cubic MgZn₃Se₄ [P-43m], Fe dopant on a Zn site, ordered alloy
functional: r²SCAN
no. of unpaired electrons for defect charge +1: 5
no. of unpaired electrons for defect charge 0: 4
m_loc(Fe), q = +1, PAW-sphere projection: 3.74 Bohr magnetons
m_loc(Fe), q = 0, PAW-sphere projection: 3.45 Bohr magnetons

H interstitial in amorphous In-Ta-O (In:Ta = 5:1)
functional: r²SCAN
remark: a learned potential made the glass; not checked against measurements; the RPA puts such levels lower in energy; single trapped electrons weren't searched, and may be lower in hybrids; some of its traps are shallow in r2SCAN, and may ionise in a larger cell
transition energy E(+1/-1), standard deviation over sites: 0.25 eV
standard deviation among sites of the charge-state transition level (+1/-1), after any energetically downhill hop in either charge state: 0.24 eV

Ti2AlN [P63/mmc], MAX-phase structure, in tension along [2-1-10], other stresses relaxed
functional: r²SCAN
energy relative to the unstrained structure at 15% tensile strain: 192.6 meV/atom
energy relative to the unstrained structure at 17.5% tensile strain: 248.6 meV/atom

Al substituting for Co at the coincidence interface of Si-terminated CoSi2(111) with N-terminated wurtzite AlN(000-1), most favorable segregation site, 1 solute per 1.10 nm², supercell with 9:13 surface cells, rotation angle 13.9°, in-plane strains in AlN of 0.7% and 0.7%
functional: r²SCAN
remark: an idealized interface, with no sites tried inside the AlN
minimum Al-N distance from the solute: 1.93 Å
minimum Al-Si distance from the solute: 2.51 Å
Bader partial charge of the Al impurity atom: 2.08 e
Al solute Voronoi volume: 14.4 Å^3

elementary step Mo(N(CH₃)₂)4* → Mo(CH₃NCH₂)(N(CH₃)₂)3* + H* on the Si-covered Mo(321) surface (5.4 Si atoms nm⁻²), supercell area of 1.67 nm²
functional: rev-vdW-DF2
length of the breaking C-H bond in the transition state: 1.59 Å
abs(ν_imag) at the TS, rigid slab: 788 cm-1
q_Bader(ads) at the TS: 0.23 e
ZPE correction to the forward barrier: -0.15 eV

amorphous multicomponent oxide with In, Ga and Zn cations in a mole ratio of 1:3:2, O atom (bonded to 3 Ga; to 3 Ga and 1 Zn without the defect; 2.28 Å from the defect) at an O vacancy (charge 0; the missing O was bonded to 1 In, 2 Ga and 1 Zn; nearest metals In at 1.6 Å, Ga at 2.0 Å, Zn at 2.1 Å, Ga at 2.2 Å and Zn at 3.6 Å)
functional: r²SCAN
remark: not checked against measurements; a learned potential made the glass; with the core hole its sign may differ
initial-state oxygen 1s core-electron binding energy minus its mean value in the film without defects: 0.20 eV
defect-induced initial-state shift in the O 1s binding energy of the same atom: 0.43 eV

orthorhombic HfO₂ [Pca2₁], complex of a Ti dopant on a Hf site and the O vacancy, charge -2, spin 1, on the O site with 4 Hf at a mean 2.18 Å, about C1 symmetry, nucleus: Ti with 6 O at 2.19 to 2.36 Å, part of the defect and with the most spin
functional: DD-PBE0 on HSE06 geometries
remark: transition-metal guests' couplings missed their lab check; much of the isotropic part may be the PAW potential's error; the electron may be partly the host's own; the orbital term is left out, and may be large
isotropic part of the ⁴⁷Ti hyperfine tensor: 31.4 MHz

gaseous ZrF(OH)2, name: fluorodihydroxozirconium
functional: binary-encounter-Bethe (BEB) theory on G0W0 levels//ωB97X-D3(BJ)
remark: not checked against measurements
total cross section for ionization by electron impact at 50 eV: 9.18 Å²
total cross section for ionization by electron impact at 70 eV: 10.0 Å²
total cross section for ionization by electron impact at 100 eV: 10.2 Å²
total cross section for ionization by electron impact at 200 eV: 8.60 Å²
total cross section for ionization by electron impact at 500 eV: 5.34 Å²
total cross section for ionization by electron impact at 1000 eV: 3.32 Å²

rutile-structured GeO₂ (110) surface without adsorbates, etch step CF3I(g) → CF3 (on 1 O) + I (on 1 Ge) (CF3I breaking its C-I bond), cell area 1.07 nm²
functional: rev-vdW-DF2//r2SCAN+rVV10
remark: not checked against measurements; sensitive to the slab's thickness
adsorption energy of the pre-reaction complex (negative if exothermic): -0.68 eV
product energy relative to the separated reactants: -1.56 eV

gas-phase ligand scrambling SiH₂Cl₂ + SiH₄ → 2 SiH₃Cl
functional: r2SCAN-D4//ωB97X-D3(BJ)
remark: not checked against measurements
Δ‡H at 298 K (singlet PES, referenced to separated reactants): 165.1 kJ mol⁻¹

gas-phase dissociation Ti(SiMe3)(OMe)3 → Ti(SiMe3)(OMe)2 + OCH3
functional: B2GP-PLYP-D3(BJ)//ωB97X-D3(BJ)
remark: not checked against measurements
ΔE_diss(0 K): 4.67 eV

ferroelectric o-phase (Pca21) HfO₂ (001) layer between two grounded Au (111) contacts, t_FE = 8 cation layers, Au (fcc) strained to the FE, abrupt interfaces, single domain, P referenced to Fm-3m fluorite
functional: RPBE on r2SCAN+rVV10 geometries
remark: the same calculation in r2SCAN+rVV10 missed its lab check; an electrode reconstructed; includes any change in the interface's bonding
n-type SBH difference between polarization states (away from minus toward the electrode): -0.13 eV

hexagonal Re [P6₃/mmc], K diffusion by exchange with a vacancy, occupying the Re lattice site, associated with a missing Re atom
functional: PBEsol on r2SCAN geometries
remark: not checked against measurements
3D migration barrier: 2.44 eV
E_saddle,max (solute hops) − E_min (solute–vacancy pair): 2.44 eV

gaseous RuCl3, name: ruthenium trichloride
functional: G0W0@ωB97X-D3(BJ)//ωB97X-D3(BJ)
remark: not checked against measurements
BE of occupied level 19 (levels counted from the highest, degeneracies grouped): 25.5 eV

La in place of Hf paired with a vacancy of O at the 180° domain wall on (100) in polar orthorhombic (Pca21) HfO2, with the tetragonal pattern reversed and the polar layers in register, charge +1, defect at (0, 0, 0) and (-0.25, -0.25, 0.25) of the non-polar parent's cell, 3-fold O site, one defect per 51 Å² of wall
functional: LDA on r2SCAN+rVV10 geometries
remark: not checked against measurements; uncorrected for its images' field, which can attract the wall
magnitude of the defect energy difference between the two domains: 0.000 eV

interstitial H near the interface of pseudomorphic Si on Si0.75Ge0.25(001), 4.1 Å inside the Si₀.₇₅Ge₀.₂₅ from interface no. 1, bonded to 2 Si for the +1 charge state, to 1 Si for the -1 charge state
functional: HSE06
remark: one site in one model; this method missed its lab check
isotropic 29Si hyperfine splitting constant of the atom bearing the most spin density, in the 0 charge state: -124.2 MHz